PbHSI (C2/m, monoclinic)
functional: hybrid DFT (HSE06)
calculated least direct gap: 2.88 eV

Be$_{3}$O(BO$_{3}$)Br (C2, monoclinic)
functional: hybrid DFT (HSE06)
calculated least direct gap: 6.14 eV

K2CuMnF6 (P4/mbm)
functional: PBE+U
calculated least direct gap: 0.42 eV

Li2V5O12 (P1)
functional: r²SCAN+U
calculated least direct gap: 1.18 eV